According to DFT (PBEsol), BaCaSnBi [Pmmm] (remark: doubtful: the cell and its end members may not have kept one structure) has a Ca2SnBi–Ba2SnBi mixing energy (P4/mmm endmembers as reference) of 47.48 meV atom⁻¹.